Simulation summary

[DFT (r2SCAN)] SiGe (F-43m) with Sb replacing 0.926% of the Ge atoms (2.2×10²⁰ cm⁻³), atomically ordered alloy, neutral dopants on a regular lattice, r2SCAN cell of the dopant-free crystal (remark: not checked against measurements): mean lattice strain Δa/a on cell relaxation = 0.059 %, fractional lattice constant change divided by dopant number density = 2.74 Å3, calculated Eg(strained) − Eg(unstrained) for the dopant-induced lattice strain alone = 0.003 eV
[DFT (r2SCAN)] 3C-SiC (F-43m) with In on 3.7% of the C sites (1.8×10²¹ cm⁻³), periodic array of neutral dopants, at the undoped r2SCAN lattice (remark: not checked against measurements): mean lattice strain Δa/a on cell relaxation = 1.352 %, fractional lattice constant change divided by dopant number density = 7.55 Å3, calculated Eg(strained) − Eg(unstrained) for the dopant-induced lattice strain alone = 0.026 eV
[DFT (r2SCAN)] Al-doped InGaZnO4 (R3m, 6.25% of Ga sites, 7.7×10²⁰ cm⁻³), crystal with layered Ga/Zn ordering, ordered array of neutral dopants, undoped r2SCAN cell (remark: not checked against measurements): mean lattice strain Δa/a on cell relaxation = -0.095 %, (c − c₀)/c₀ expected on cell optimisation = -0.039 %, stress-free strain perpendicular to c = -0.123 %, fractional lattice constant change divided by dopant number density = -1.24 Å3, calculated Eg(strained) − Eg(unstrained) for the dopant-induced lattice strain alone = 0.010 eV
[DFT (r2SCAN)] In-doped ZnO (P63mc, 1.39% of Zn sites substituted, 5.9×10²⁰ cm⁻³), periodic dopants in charge state q = 0, undoped lattice parameters from r2SCAN (remark: not checked against measurements): mean lattice strain Δa/a on cell relaxation = 0.194 %, (c − c₀)/c₀ expected on cell optimisation = 0.201 %, stress-free strain perpendicular to c = 0.190 %, fractional lattice constant change divided by dopant number density = 3.30 Å3, calculated Eg(strained) − Eg(unstrained) for the dopant-induced lattice strain alone = -0.009 eV
[DFT (r2SCAN)] InP (F-43m) with C replacing 3.12% of the P atoms (6.1×10²⁰ cm⁻³), ordered array of charge-neutral dopants, undoped lattice constants from r2SCAN+rVV10 (remark: not checked against measurements): mean lattice strain Δa/a on cell relaxation = -0.441 %, fractional lattice constant change divided by dopant number density = -7.19 Å3, calculated Eg(strained) − Eg(unstrained) for the dopant-induced lattice strain alone = 0.077 eV
[DFT (r2SCAN)] InAs (F-43m) with Si replacing 3.7% of the As atoms (6.6×10²⁰ cm⁻³), ordered array of charge-neutral dopants, undoped lattice constants from r2SCAN+rVV10 (remark: not checked against measurements): mean lattice strain Δa/a on cell relaxation = -0.036 %, fractional lattice constant change divided by dopant number density = -0.55 Å3, calculated Eg(strained) − Eg(unstrained) for the dopant-induced lattice strain alone = 0.006 eV
[DFT (r2SCAN)] Cd-doped GaN (P63mc, 2.08% of Ga sites substituted, 9.2×10²⁰ cm⁻³), periodic dopants in charge state q = 0, undoped lattice parameters from r2SCAN (remark: not checked against measurements): mean lattice strain Δa/a on cell relaxation = 0.244 %, (c − c₀)/c₀ expected on cell optimisation = 0.294 %, stress-free strain perpendicular to c = 0.220 %, fractional lattice constant change divided by dopant number density = 2.67 Å3, calculated Eg(strained) − Eg(unstrained) for the dopant-induced lattice strain alone = -0.052 eV
[DFT (r2SCAN)] InAs (F-43m) with Ge replacing 3.7% of the As atoms (6.6×10²⁰ cm⁻³), ordered array of charge-neutral dopants, undoped lattice constants from r2SCAN+rVV10 (remark: not checked against measurements): mean lattice strain Δa/a on cell relaxation = 0.021 %, fractional lattice constant change divided by dopant number density = 0.32 Å3, calculated Eg(strained) − Eg(unstrained) for the dopant-induced lattice strain alone = -0.003 eV